First-principles data

Experiment gives Co2MnSn (Fm-3m) an ordered moment of 4 μB (L2_1, for Mn). Experiment gives Co2MnSn (Fm-3m) a saturation magnetisation of 0.993 T (298 K, effective magnetisation, includes small anisotropy contribution; 100 nm film, ferromagnetic resonance). With r²SCAN, we obtain for Co2MnSn in Fm-3m a highest magnetic moment on any atom of 3.41 Bohr magnetons, a spontaneous magnetization of 1.15 T, a magnitude of the spin polarisation of the Fermi-level density of states of 29 % and a FM stabilisation energy against the most favourable competing order of 100 meV per magnetic atom. Calculations on ScWTc2 in Fm-3m with r²SCAN (remark: the magnetic order is undecided) yield a highest magnetic moment on any atom of 0.15 Bohr magnetons, a spontaneous magnetization of 0.05 T, a magnitude of the spin polarisation of the Fermi-level density of states of 6 % and a FM stabilisation energy against the most favourable competing order of 1 meV per magnetic atom. Calculations on SrV₁₀O₁₅ in Cmce with r²SCAN (remark: the magnetic order is undecided) yield a highest magnetic moment on any atom of 1.56 Bohr magnetons, a spontaneous magnetization of 0.17 T and a FM stabilisation energy against the most favourable competing order of -87 meV per magnetic atom. With r²SCAN+U, we obtain for LiMn₄O₈ in Cm a highest magnetic moment on any atom of 3.34 Bohr magnetons, a spontaneous magnetization of 0.00 T and a FM stabilisation energy against the most favourable competing order of -9 meV per magnetic atom.